Calculated properties

Q: What does r2SCAN+U give for O$_{7}$Ti$_{2}$V$_{2}$ (space group No. 2)?
A: The ρ is 4.46 g/cm^3 and the decomposition energy ΔE$_{d}$ (compound minus competing phases) is 0 meV/atom.

In the lab, Mn2B (I4/mcm) shows a density of 7.2 g/cm³ (tetragonal, 298 K).
Task: estimate the r²SCAN result for tetragonal dimanganese boride.
Answer: ρ 7.30 g/cm^3, decomposition energy ΔE$_{d}$ (compound minus competing phases) 40 meV/atom, crystal binding energy relative to isolated atoms 4.49 eV per atom and DOS at E$_{F}$ 0.30 per eV per atom